Calculated properties

formula & symmetry & case & functional & remark & result \\
\hline
Mo3Te5 & Pm & - & r2SCAN+rVV10 & - & net spin moment 0.0 μB per atom \\
BiCuVO$_6$ & P$\bar{1}$, #2 & - & r2SCAN+rVV10 & - & average volume per atom 14 Å³ per atom \\
La$_2$FeRhO$_6$ & P2$_1$/c, #14 & - & r2SCAN+U & - & net spin moment 0.0 μB per atom \\
Ti$_2$TaN$_2$ & P$\bar{1}$, #2 & - & r²SCAN & - & average volume per atom 11 Å³ per atom \\
CaScCCl (10$\bar{1}$1) surface & P6$_3$mc, #186 & - & r²SCAN & may be polar & surface energy 1.1 J/m2 \\
Ti$_2$V$_4$Mo$_3$C$_9$ & P$\bar{6}$m2, #187 & - & r²SCAN & - & theoretical E$_g$ 0.0 eV \\
Hf$_3$O$_5$ & P$\bar{1}$, #2 & - & r²SCAN & - & maximum magnetic moment on an individual atom 0.14 Bohr magnetons; J$_s$ 0.01 T; absolute value of the spin polarization at E$_F$ 16 %; lowest energy among non-FM spin configurations, referenced to FM 14 meV per magnetic atom \\
Zr2Ge3 & Immm & - & r²SCAN & - & heat of formation -0.7 eV/atom \\
CuIn$_2$GeO$_6$ & Pmmn, #59 & - & r²SCAN & - & volumetric mass density 6.69 g/cm³; ΔE vs. competing phases 35 meV atom⁻¹; E$_{coh}$ 4.56 eV/atom \\
KFeS$_2$ & C2/c, #15 & - & r²SCAN & - & B$_0$ 21 GPa \\
ThMn$_2$GaSi & I4mm, #107 & - & r²SCAN & - & volumetric mass density 7.91 g/cm³; ΔE vs. competing phases 22 meV atom⁻¹; E$_{coh}$ 4.51 eV/atom; density of states at the Fermi energy 0.51 per eV per atom \\
Cu$_3$RuO$_5$ & P2/m, #10 & - & r²SCAN & the magnetic order is undecided & maximum magnetic moment on an individual atom 0.86 Bohr magnetons; J$_s$ 0.00 T \\
Zr$_3$B$_2$P$_8$O$_{24}$F$_{10}$ & P$\bar{1}$, #2 & - & diffusion Monte Carlo on cohesion (with LDA's fixed nodes) & - & atomisation energy per atom calculated with diffusion QMC 5.62 eV/atom \\
Mn$_2$NiGe$_2$ & P$\bar{6}$m2, #187 & - & r²SCAN & not an altermagnet & maximum spin polarization of the current over all directions 0.00 %; maximal altermagnetic spin-splitting energy 0.00 eV; mean altermagnetic spin-splitting energy ⟨ΔE⟩ 0.000 eV \\
Ba$_2$Sr$_4$V$_3$W$_3$O$_{18}$ & R$\bar{3}$, #148 & - & r2SCANh & - & heat of formation -2.9 eV/atom \\
AlSiNSeF2 & Cc & - & r2SCAN+rVV10 & - & heat of formation -2.2 eV/atom \\
Cs$_2$TlCuMn$_2$Te$_4$ & P4$_2$/nnm, #134 & - & r2SCAN+rVV10 & - & average volume per atom 34 Å³ per atom \\
TlAgSe & P4/nmm & - & r²SCAN & - & net spin moment 0.0 μB per atom \\
GeRu$_2$O$_5$ & P$\bar{1}$, #2 & treated as non-magnetic & r²SCAN & - & theoretical E$_g$ 0.1 eV \\
Mn$_2$SiO$_6$ & Pnnm, #58 & - & r2SCAN+U & - & heat of formation -2.2 eV/atom \\
TiSi2N4 & R-3m & - & r²SCAN & - & volumetric mass density 3.63 g/cm³; ΔE vs. competing phases 127 meV atom⁻¹; E$_{coh}$ 6.04 eV/atom \\
tetragonal Li3MnC & P4/nmm & - & r²SCAN & - & heat of formation 0.1 eV/atom \\
BaAl2Ge & C2/m & - & r²SCAN & - & net spin moment 0.0 μB per atom \\
Ti$_2$VN$_3$ & P2/c, #13 & - & r²SCAN & - & average volume per atom 9 Å³ per atom \\